Calculated properties

| Formula | Symmetry | Case | Method | Remark | Result |
|---|---|---|---|---|---|
| sphalerite-type ZnO with Li and B occupying 4.17% and 4.17% of the cation sublattice, respectively | - | stress-free, one quasi-random Zn44Li2B2O48 cell | HSE06 on r2SCAN+rVV10 geometries | not checked against measurements | total energy relative to the wurtzite structure 25.5 meV per formula unit |
| gaseous Ga2(C12H26N2O2)2(Me)2 (C12H26N2O2 has SMILES CN(C)CCN(CC(C)(C)[O-])CC(C)(C)[O-]) | - | from the crystal with space group P21/c, 2 formula units per primitive cell, hypothetical packing copied from the Al analogue | rev-vdW-DF2 | - | total dipole moment μ_tot 0.92 D; mean bond length ⟨d(Ga–O)⟩ 1.953 angstrom; mean bond length ⟨d(Ga–C)⟩ 1.973 angstrom; mean bond length ⟨d(Ga–N)⟩ 2.372 angstrom |
| α-Al2O3 | R-3c | Ca on Al's site next to F on O's site, in its lowest form at each charge | HSE | not checked against measurements | Ω_rel for q = +1 with EF at the valence-band maximum 13.4 Å3; relaxation volume ΔV_rel of the +1 charge state, Fermi energy at the conduction band edge 21.6 Å3 |
| AlEt3 adsorbed on amorphous HfO2 with 6.7 F per nm² | - | coverage 0.84 per nm², intact | HSE06-D3//r2SCAN+rVV10 | not checked against measurements; one small patch, and a learned potential made the glass; counts from the monomer, though the vapour can be largely dimers; the surface is metastable, as it has a lower form | adsorbate binding energy Eb (more negative = stronger binding) -2.13 eV |
| SiMe3(NMe2) adsorbed on α-cristobalite SiO2(101) with 4.9 Si-H per nm² | - | coverage 0.61 per nm², intact | ωB97M-V//r2SCAN+rVV10 | not checked against measurements | adsorbate binding energy Eb (more negative = stronger binding) -0.50 eV |
| beta-Ga2O3 | C2/m | K on Ga's site, charge -1, spin 1/2, on the Ga site with 6 O at a mean 2.00 Å, about C1 symmetry, nucleus: O with 3 Ga at 1.85 to 1.97 Å, 2.5 Å from the atom with the most spin | r2SCAN on HSE06 geometries | this charge is never the stable one | quadrupolar coupling constant χ of oxygen-17 2.73 MHz; Voronoi atomic spin population ρ 0.158 electrons |
| TiN | Fm-3m, no. 225 | triangular-microfaceted close-packed step (B step) between Ti-terminated (111) terraces, unreconstructed, one layer high | LDA on rescaled PBEsol geometries | not checked against measurements; the unreconstructed terrace may be unstable against steps; not resolved from the numerical error | prefactor A of the repulsive energy per unit length A/w² between steps a distance w apart 1058 meV Å |
| adsorbate-free W (110) facet | - | surface W atom (bonded to 10 W, and to C and Al of the adsorbate; 0.1 Å above the adsorbate-free surface's top heavy atom; one of 2 alike) beside intact adsorbed AlMe3, coverage 0.88 per nm² | r2SCAN+rVV10 | at best metastable, as a reacted form is lower | shortest W–W bond 2.73 angstrom; maximum W–W bond length 3.25 angstrom; r(W_surf–C_ads) 2.64 angstrom; r(W_surf–Al_ads) 2.73 angstrom |
| m-ZrO2 | - | H interstitial, charge +1 | PBEsol (partly with r2SCAN force constants) + T-matrix | not checked against measurements; the defect's scattering is probably a little low; a charged defect's resonance can depend on the cell's size; the host's anharmonic force constants fit less well than usual | frequency of the lowest phonon-scattering resonance, sharp or broad, determined from scattering phase shifts 9.6 THz |
| pristine Cu(111) after an uptake of 4.6 H atoms nm⁻² | - | recoil ejection of Cu from the surface, kick along the outward normal to the Cu atom, which has 9 Cu-Cu and 2 Cu-H bonds to the surface and lies 0.91 Å below the highest atom, 0.66 nm² cell at 0 K, one trajectory after a recoil of 5.359 eV | r2SCAN molecular dynamics | - | peak magnitude of the restoring force acting on the Cu recoil 2.28 eV/Å; Cu height change z − z0 at the peak restoring force 2.63 angstrom; polar ejection angle θ as the Cu clears the surface 9 deg; tangential kinetic energy of the copper atom as it breaks free of the surface 0.01 eV; kinetic energy of the substrate when Cu clears the surface 0.29 eV; largest displacement of any substrate atom when the copper atom breaks free of the surface 0.89 angstrom |
| c-Si | - | Bi–Se defect pair (Bi_Si–Se_Si), net spin 0 μB at charge +1 and 1 μB at charge 0 | HSE | it has rearranged away from the named sites; such energies were too low in their lab check | vertical PL energy, conduction band electron captured by the defect at q = +1 0.09 eV; E_opt (vertical), electron photoionization to the conduction band from charge 0 0.18 eV; vertical PL energy, valence band hole captured by the defect at q = 0 0.96 eV; E_abs for hole photoemission to the valence band from q = +1 (vertical) 1.05 eV |
| isolated Ta adatom at the A-type step (square microfacet) of Ir(111) | - | - | r2SCAN+rVV10 | this method missed its lab check on metal adatoms | adsorption energy of the adatom attached to the step from the lower terrace, free-atom reference (negative = bound) -10.056 eV |